First-principles data

## Y2Rh3Ge (R-3m), Ga substituting for Ge, 1 in 4
BEEF-vdW results
electronic density of states near the Fermi level (within about 0.4 eV): 0.540 states/eV per atom